First-principles data

## initially bare amorphous HfO2, then modified (added HCl: 2.5 per nm²), recoil ejection of Hf from the surface, kick along the outward normal to the Hf atom, which has 5 Hf-O and 2 Hf-Cl bonds to the surface and lies 1.56 Å below the highest atom, 1.19 nm² cell at 0 K
r2SCAN results
remark: a learned potential made the glass; on a coarse k-mesh that may miss the band edges
theoretical band gap E<sub>g</sub> of the slab prior to recoil: 4.24 eV